First-principles data

Compound	Space group	System	Functional	Remark	Result
V4ZnC2S	P-6m2	-	DFT-HSE06	doubtful: it includes the strain energy of another functional's geometry	formation energy -0.66 eV atom⁻¹
AuAg$_{4}$Sn intermetallic	-	thin film exposing the (010) face, thickness: approx. 9 Å, indexing: ordered cell	DFT (LDA)	-	calculated E$_{g}$ 0.00 eV
Pt$_{6}$Cu$_{5}$Al intermetallic	Cmmm	(010) face, 17.6 Å thick layer	DFT-r2SCAN	-	surface energy 1.96 J/m²
Y$_{3}$Zn$_{2}$Al$_{3}$ intermetallic	Cmcm	neutral Y self-interstitial (Y$_{\mathrm{i}}$), 48-atom simulation cell	DFT-PBEsol	-	DOS within ~0.4 eV of E$_{F}$ 0.658 states/eV per atom
Zr$_{8}$C$_{3}$N$_{2}$ (110) surface	C2/m	5.6 Å thick layer	DFT-HSE06	-	workfunction 3.19 eV
SrNb2O6	C2/m	-	DFT-PBEsol	doubtful	harmonic average of the effective mass of holes over crystal directions 1.232 mₑ
Ga3AlN4	Fmm2	In substituting for Al, 1 in 4	PET-MAD-S 1.6 (machine-learned potential)	-	ΔE$_{sub}$ 3.51 eV
MgPb$_{2}$SSe$_{2}$ (100) surface	Imm2	4.1 Å thick layer	DFT-PBEsol	-	E$_{vac}$ − E$_{CBM}$ 2.95 eV
HfZrCN	I$\bar{4}$m2	P substituting for C (P$_{\mathrm{C}}$), 1-in-8 replacement	DFT-r2SCAN	-	cell parameter a 4.660 Å; unit cell dimension c 9.308 Å; mean distance between the dopant and its 6 nearest neighbours 2.449 Å; atomic volume change ΔΩ/Ω$_{0}$ 2.764 %
K$_{3}$Ag$_{3}$SbAs	R3m	-	SevenNet-0+D3(BJ) (machine-learned potential)	-	B$_{0}$ 24 GPa
HfPdGa2	Pnma	(100) surface, 9.8 Å film	PET-MAD-S 1.6 (machine-learned potential)	-	surface energy 1.79 J/m²
Mg$_{3}$Pb$_{4}$Se$_{7}$ (magnesium lead selenide)	C2/m	-	DFT-PBEsol	-	formation energy -0.79 eV atom⁻¹
Co$_{4}$ZnGa$_{3}$ intermetallic	R$\bar{3}$m	(11$\bar{2}$0) face, 6.0 Å thick layer	DFT-HSE06	-	calculated E$_{g}$ 0.00 eV
Ti$_{5}$AlSb$_{2}$ (titanium aluminum antimonide)	I4/mcm	(101) face, 11.5 Å thick layer	DFT-r2SCAN	-	DOS within ~0.2 eV of E$_{F}$ 1.004 states/eV per atom
CaPt$_{4}$Ga$_{6}$ intermetallic	P$\bar{6}$m2	Hg substituting for Ga (Hg$_{\mathrm{Ga}}$) (5-fold site), 1-in-18 replacement	r2SCAN+SOC	-	DOS within ~0.4 eV of E$_{F}$ 0.356 states/eV per atom
MnCd7As16	C2	middle pair	DFT-PBEsol	-	net magnetic moment of the simulation cell (spin only) 9.984 μ_B; max. atomic spin moment m$_{s}$ 4.174 μ_B; pair interaction energy (negative = attractive) -0.028 eV
ZrSn2S5Se	Cm	-	HISS	-	calculated E$_{g}$ 1.64 eV
Hf$_{2}$Ge (hafnium germanide)	I4/mcm	Ti substituting for Hf (Ti$_{\mathrm{Hf}}$), 1-in-16 replacement	DFT-PBEsol	-	DOS within ~0.4 eV of E$_{F}$ 0.466 states/eV per atom
Y$_{6}$Au$_{4}$AlGa intermetallic	I4/mmm	-	vdW-DF	doubtful: it includes the strain energy of another functional's geometry	formation energy -0.76 eV atom⁻¹
Cd$_{3}$Zn$_{4}$Se$_{7}$ (cadmium zinc selenide)	R3	neutral vacant Zn site (Va$_{\mathrm{Zn}}$) (site 2 of 2), 42 atoms per supercell, pure elements as reference	r2SCAN+D3(BJ)+SOC	doubtful: it includes the strain energy of another functional's geometry	E$_{f}$ 3.69 eV
Ti2NbAl3	Cmmm	-	PBEsol+DMFT	-	maximum long-time d-shell magnetic moment in the paramagnetic phase 0.230 μ_B; largest instantaneous d-electron local moment 1.725 μ_B
ZrTi$_{4}$Fe$_{5}$ intermetallic	P4/mmm	-	v2-sregTM	-	DOS within ~0.2 eV of E$_{F}$ 0.289 states/eV per atom
PdAu$_{2}$Sn$_{3}$ intermetallic	R$\bar{3}$c	Ni substituting for Pd (Ni$_{\mathrm{Pd}}$), 1-in-4 replacement	SOGGA	-	ΔE$_{sub}$ 0.67 eV
SrCuNiF$_{6}$ (strontium copper nickel fluoride)	C2	neutral vacant F site (Va$_{\mathrm{F}}$) (site 3 of 3), 27-atom simulation cell	DFT-r2SCAN	-	maximum host-atom displacement 0.315 Å
double perovskite MgLa$_{2}$GeO$_{6}$	-	Eu substituting for La (Eu$_{\mathrm{La}}$), 1-in-6 replacement	DFT-r2SCAN	-	ΔE$_{sub}$ 1.90 eV
ZrRuCo4	F-43m	-	DFT-r2SCAN	-	DOS within ~0.4 eV of E$_{F}$ 0.992 states/eV per atom; spin polarisation of the electronic states near the Fermi level -54.89 %; max. atomic spin moment m$_{s}$ 1.795 μ_B
Sn$_{3}$GeS$_{4}$Se$_{4}$	Pm	isolated sheet, 1 ML	HSEsol	-	calculated smallest valence-to-conduction band gap at the same k-point 1.255 eV
Na$_{2}$MgH$_{4}$Se$_{2}$O$_{10}$	P$\bar{1}$	Pb substituting for Na (Pb$_{\mathrm{Na}}$), 1-in-4 replacement	DFT (LDA)	-	net magnetic moment of the simulation cell (spin only) 1 μ_B; max. atomic spin moment m$_{s}$ 0.389 μ_B
SrMg$_{4}$La$_{5}$ intermetallic	P4/mmm	neutral vacant Mg site (Va$_{\mathrm{Mg}}$) (site 1 of 2), 40 atoms per supercell, pure elements as reference	PET-MAD-S 1.6 (machine-learned potential)	-	E$_{f}$ 1.11 eV
Ca3SnSe4	-	(110) film, about 12 Å thick ({100} on the underlying cubic axes), with Cd for the outermost Ca	DFT-PBEsol	doubtful	workfunction 5.00 eV
Ca3Ag2Zn	P4/mmm	-	DFT-HSE06	-	DOS within ~0.2 eV of E$_{F}$ 0.623 states/eV per atom
cubic La$_{2}$O$_{3}$	Ia$\bar{3}$	neutral vacant La site (Va$_{\mathrm{La}}$) (site 2 of 2), supercell of 40 atoms, under lanthanum-rich conditions	DFT-PBEsol	-	E$_{f}$ 12.94 eV